{"formula": "Ta2AlC", "sg": "P63/mmc", "case": "Bi migration by the vacancy mechanism, on Al's site, paired with a vacancy of Al", "xc": "r2SCAN", "magnetic moment of Bi (in the lowest state) [μB]": 0, "relaxation volume (in the lowest state) [Å³]": 6.0, "shortest Bi-Ta distance (in the lowest state) [Å]": 2.81, "shortest Bi-Al distance (in the lowest state) [Å]": 3.09}